Calculated properties

Task: estimate the DFT-HSE06 result for A15 V$_{3}$Co (-3% uniaxial strain along [001]).
Answer: calculated band-gap energy 0.00 eV

Task: estimate the optPBE-vdW result for Sr$_{2}$V$_{2}$O$_{5}$ [Pmmm].
Answer: calculated band-gap energy 0.00 eV

Q: What does DFT-r2SCAN give for La8As4Sb3P [I4/mmm] (+1.5% uniaxial strain along [001])?
A: The calculated band-gap energy is 0.00 eV.

Q: What does DFT-HSE06 give for B2PSb [I-42d]?
A: The calculated band-gap energy is 1.55 eV.